First-principles data

Calculations on Ti-for-Si substitution in amorphous HfO2 and amorphous SiO2 sandwiched between TiN(001) electrodes with 1.7 extra O per nm² (2.8 Å from the electrode's outer plane at interface 2 (with the amorphous SiO2), at a site bonded to 4 O, 8.6×10¹³ per cm²) with PBEsol (remark: one site in one model; not checked against measurements) yield a formation energy at the electrode's Fermi level (against hcp Ti and Si) of -0.58 eV.